Computed values

When Ta(NH₃)I* → TaI* + NH₃* on the N-terminated ε-TaN(101̄1) surface is calculated with rev-vdW-DF2 (remark: this method puts whole depositions too far uphill), the reaction energy (each species adsorbed separately) is -0.27 eV.
We ran rev-vdW-DF2 on the step with initial state cyclo[CCHCHCHCHCH]* and final state CHCHCHCCHCH* on Ru (101̄1) (remark: not checked against measurements) and found that its reaction energy (each species adsorbed separately) is -0.04 eV.
We ran RPBE//rev-vdW-DF2 on the reaction Hacac* → acac* + H* on Si-terminated IrSi(011) (axes b < a < c) (Hacac: acetylacetone (enol), acac: acetylacetonate) (remark: not checked against measurements) and found that its reaction energy (each species adsorbed separately) is -0.16 eV.
When the reaction CH2C(O)CC(C)O* → CH2C(C)O* + CCO* on Mo(110) is calculated with r²SCAN+rVV10//rev-vdW-DF2 (remark: not checked against measurements), the reaction energy (each species adsorbed separately) is -0.35 eV.
We ran rev-vdW-DF2//r²SCAN+rVV10 on the reaction O-H* + Hf(NEtMe)4 → O-Hf(NEtMe)3* + HNEtMe (Hf(NEtMe)4 = tetrakis(ethylmethylamido)hafnium) at a full inhibitor layer of acetic acid (bound by AcOH + OH* → C2H3O2* + H2O; 6.7 per nm²), less one molecule per cell, on amorphous HfO2 with 6.7 OH per nm² (1.19 nm² cell) (remark: not checked against measurements; a surface atom is drawn up, over an unknown barrier; one patch of a glass that a learned potential made) and found that its reaction energy (from the separated reactants to the adsorbed products) is -0.34 eV.
When the RhCl(PF₃)₂ + H → Rh(PF₃)₂ + HCl reaction with all species adsorbed on Rh(111) is calculated with rev-vdW-DF2 (remark: this method puts whole depositions too far uphill), the reaction energy (each species adsorbed separately) is 1.46 eV.
When the reaction Al(C2H5)F2* → Al(C2H5)F* + F* on Al/Rh-terminated RhAl(110) is calculated with r²SCAN+rVV10//rev-vdW-DF2 (remark: this method puts whole depositions too far uphill), the reaction energy (each species adsorbed separately) is 0.64 eV.
When the reaction O-H* + O-AlEt2* → (O)2AlEt* + C2H6 (later ligand exchange; following O-H* + AlEt3 → O-AlEt2* + C2H6; the grafted Al is bonded to one O and one OH of the surface) on amorphous SiO₂ surface with an OH density of 4.1 nm⁻² (1.45 nm² surface cell) is calculated with ωB97M-V//r²SCAN+rVV10 (remark: not checked against measurements; one patch of a glass that a learned potential made), the reaction energy (to the separated products) is -0.66 eV, the reaction energy (to the adsorbed products, before desorption) is -1.18 eV and the desorption energy of the gaseous product is 0.52 eV.
We ran r²SCAN on r²SCAN+rVV10 geometries on the reaction Si-H + H2 → Si-H + H2 of one molecule with one Si-H bond in hydrogenated a-SiCN containing 39 atom % H (Si₃₆N₂₂C₂₈H₅₄ supercell) (single site chosen for low TS energy, bond length: 1.48 Å, attacked Si coordination: 1 H + 3 C, leaving H coordination: 1 Si) (remark: the same calculation in r2SCAN+rVV10 missed its lab check on reaction energies; the glass is a bond-switching model; an exchange, so it measures only a rearrangement of the glass) and found that its reaction energy (from the free gas and the empty glass, with the by-product removed to the gas, negative if favourable) is 0.00 eV.
When the reaction Mo(cht)(CO)3 → Mo(cht)(CO)2* + CO (Mo(cht)(CO)3 = tricarbonyl(cycloheptatriene)molybdenum) on β-Si3N4(0001) with 6.0 OH and 6.0 NH per nm² (1.50 nm² cell) is calculated with r²SCAN+rVV10 (remark: not checked against measurements; the slab has a lower form), the reaction energy (from the separated reactants to the adsorbed products) is 0.39 eV, the reaction energy (from the separated reactants to the separated products) is 0.57 eV and the desorption energy of the gaseous product is 0.19 eV.
When CCH₂CH₂CH(O)CHC* → CCHCH₂CH(O)CHC* + H* on W(110) is calculated with optB88-vdW//rev-vdW-DF2 (remark: not checked against measurements), the reaction energy (each species adsorbed separately) is -0.22 eV.
We ran optB88-vdW//rev-vdW-DF2 on CH₃OH* dissociation to CH₂OH* + H* on F/Ir(111) with 3.9 F atoms/nm² (surface cell area 1.03 nm²) (remark: not checked against measurements) and found that its reaction energy (each species adsorbed separately) is 0.04 eV.